Simulation summary

| Compound | Functional | Length of the reacting Ti–F bond in the first reactant [Å] | Mayer bond order in reactant 1 of the Ti–F bond involved in the reaction | Hirshfeld charge of Ti in the first reactant [e] | d(Al–H) of the reacting bond in the second reactant [Å] | Second-reactant Mayer bond order for the Al–H bond that undergoes reaction | q(Al) (Hirshfeld, second reactant) [e] |
|---|---|---|---|---|---|---|---|
| gas-phase ligand-exchange reaction TiH3F + AlH3 → TiH4 + AlH2F | ωB97X-D3(BJ) | 1.74 | 1.00 | 0.62 | 1.59 | 0.95 | 0.49 |